Calculated properties

[PBEsol] Ti-Mn-Ru compound TiMnRu2 in P4/mmm: net moment = 0.78 μB/atom
[optB86b-vdW] titanium platinum nickel germanide TiPtNi2Ge2 in P4mm: density of states within about 0.2 eV of the Fermi level = 1.077 states/eV per atom